## NbTa<sub>3</sub>Se<sub>8</sub> (space group R-3m)
rVV10 results
density of states within about 0.4 eV of the Fermi level: 0.535 states/eV per atom
shear modulus (Hill average): 19.68 GPa
Young's modulus (Hill average): 50.73 GPa
elastic constant C11: 113.8 GPa
elastic constant C12: 21.82 GPa
elastic constant C13: 14.63 GPa